Computed values

compound & case & theory & remark & result \\
\hline
TiN(100) (clean surface) & pyridine adsorbed, 1.16 nm² cell & transition-state theory on r²SCAN+rVV10 & not checked against measurements & k$_{B}$ T² d ln k$_{des}$/dT for molecular desorption at 250 °C 1.30 eV; base-10 logarithm of the Arrhenius A factor for non-dissociative desorption in s⁻¹ at 250 °C 18.2; decadic logarithm of the molecular desorption rate constant in s⁻¹ at 150 °C 2.6; decadic logarithm of the molecular desorption rate constant in s⁻¹ at 250 °C 5.6; decadic logarithm of the molecular desorption rate constant in s⁻¹ at 350 °C 7.6; decadic logarithm of the molecular desorption rate constant in s⁻¹ at 450 °C 9.0 \\
methylated amorphous SiO2 (a model of SiOCH), with 2.8 Si-CH3 and 1.4 OH per nm² & tetraisopropoxohafnium adsorbed, 1.45 nm² cell & transition-state theory on HSE06-D3(BJ)//r²SCAN+rVV10 & not checked against measurements; one patch of a glass that a learned potential made; the slab may have a lower form & k$_{B}$ T² d ln k$_{des}$/dT for molecular desorption at 250 °C 1.35 eV; decadic logarithm of the molecular desorption rate constant in s⁻¹ at 150 °C 5.9; decadic logarithm of the molecular desorption rate constant in s⁻¹ at 250 °C 9.0; decadic logarithm of the molecular desorption rate constant in s⁻¹ at 350 °C 11.0; decadic logarithm of the molecular desorption rate constant in s⁻¹ at 450 °C 12.5 \\
amorphous Al2O3 with 7.2 OH per nm² & tricarbonyl(cycloheptatriene)molybdenum adsorbed, 1.11 nm² cell & transition-state theory on optB88-vdW//r²SCAN+rVV10 & not checked against measurements; one patch of a glass that a learned potential made; the slab has a lower form & k$_{B}$ T² d ln k$_{des}$/dT for molecular desorption at 250 °C 1.15 eV; decadic logarithm of the molecular desorption rate constant in s⁻¹ at 150 °C 5.1; decadic logarithm of the molecular desorption rate constant in s⁻¹ at 250 °C 7.8; decadic logarithm of the molecular desorption rate constant in s⁻¹ at 350 °C 9.6; decadic logarithm of the molecular desorption rate constant in s⁻¹ at 450 °C 10.8 \\
Ru(0001) (clean surface) & tricarbonyl(2,3-dimethylbutadiene)ruthenium adsorbed on a full inhibitor layer of pyridine (bound by pyridine → pyridine*; 2.5 per nm²), 1.57 nm² cell & transition-state theory on optB88-vdW//r²SCAN+rVV10 & not checked against measurements; it binds more strongly between the inhibitors; with estimated vibrations & k$_{B}$ T² d ln k$_{des}$/dT for molecular desorption at 250 °C 0.72 eV; decadic logarithm of the molecular desorption rate constant in s⁻¹ at 150 °C 9.8; decadic logarithm of the molecular desorption rate constant in s⁻¹ at 250 °C 11.5; decadic logarithm of the molecular desorption rate constant in s⁻¹ at 350 °C 12.6 \\
amorphous Si$_{3}$N$_{4}$ film surface with NH$_{2}$ and NH site densities of 4.3 and 4.3 nm⁻², respectively & tricarbonyl(1,3-cyclohexadiene)ruthenium adsorbed on a full inhibitor layer of acetylacetone (enol) (bound by Hacac + NH2* → C5H7O2* + NH3; 3.4 per nm²), less one molecule per cell,, 1.16 nm² cell & transition-state theory on r²SCAN+rVV10 & not checked against measurements; one patch of a glass that a learned potential made; the slab has a lower form; with estimated vibrations & k$_{B}$ T² d ln k$_{des}$/dT for molecular desorption at 250 °C 0.67 eV; base-10 logarithm of the Arrhenius A factor for non-dissociative desorption in s⁻¹ at 250 °C 18.1; decadic logarithm of the molecular desorption rate constant in s⁻¹ at 150 °C 10.0; decadic logarithm of the molecular desorption rate constant in s⁻¹ at 250 °C 11.6; decadic logarithm of the molecular desorption rate constant in s⁻¹ at 350 °C 12.6 \\
amorphous HfO$_{2}$ with 6.7 OH per 100 Å² of surface & tetrakis(dimethylamido)hafnium adsorbed on a full inhibitor layer of methanethiol (bound by MeSH + OH* → CH3S* + H2O; 3.3 per nm²), less one molecule per cell,, 1.19 nm² cell & transition-state theory on HSE06-D3(BJ)//r²SCAN+rVV10 & not checked against measurements; one patch of a glass that a learned potential made; with estimated vibrations & k$_{B}$ T² d ln k$_{des}$/dT for molecular desorption at 250 °C 1.38 eV; decadic logarithm of the molecular desorption rate constant in s⁻¹ at 150 °C 2.6; decadic logarithm of the molecular desorption rate constant in s⁻¹ at 250 °C 5.8; decadic logarithm of the molecular desorption rate constant in s⁻¹ at 350 °C 7.9 \\
W(110) (clean surface) & H2O adsorbed on a full inhibitor layer of methanesulfonic acid (bound by MeSO3H → CH3SO3* + ½ H2; 6.1 per nm²), 1.48 nm² cell & transition-state theory on r²SCAN+rVV10 & this method missed its lab check on layers' densities and losses; includes a rearrangement of the surface & k$_{B}$ T² d ln k$_{des}$/dT for molecular desorption at 250 °C 1.26 eV; base-10 logarithm of the Arrhenius A factor for non-dissociative desorption in s⁻¹ at 250 °C 16.5; decadic logarithm of the molecular desorption rate constant in s⁻¹ at 150 °C 1.5; decadic logarithm of the molecular desorption rate constant in s⁻¹ at 250 °C 4.4; decadic logarithm of the molecular desorption rate constant in s⁻¹ at 350 °C 6.4; decadic logarithm of the molecular desorption rate constant in s⁻¹ at 450 °C 7.7 \\
Mo(110) (clean surface) & bis(diethylamino)silane adsorbed on a full inhibitor layer of aniline (bound by aniline → C6H6N* + ½ H2; 2.6 per nm²), less one molecule per cell,, 1.54 nm² cell & transition-state theory on r²SCAN+rVV10 & not checked against measurements; with estimated vibrations & k$_{B}$ T² d ln k$_{des}$/dT for molecular desorption at 250 °C 3.04 eV; base-10 logarithm of the Arrhenius A factor for non-dissociative desorption in s⁻¹ at 250 °C 20.3; decadic logarithm of the molecular desorption rate constant in s⁻¹ at 150 °C -16.0; decadic logarithm of the molecular desorption rate constant in s⁻¹ at 250 °C -9.1; decadic logarithm of the molecular desorption rate constant in s⁻¹ at 350 °C -4.4 \\